MoReSe4 (space group P-6m2) / PBE+D3(BJ) / ΔEf: -0.4 eV per atom
ReSSe (space group P6_3mc) / LDA / electronic density of states near the Fermi level (within about 0.2 eV): 0.713 states/eV per atom
Bi2PbSnO6 (space group R-3) / PBE (remark: without LO-TO splitting) / highest phonon wavenumber at q = 0 (without LO–TO splitting): 560 cm^-1
PdAgAuIn (space group P3m1) / optB86b-vdW / ΔEf: -0.1 eV per atom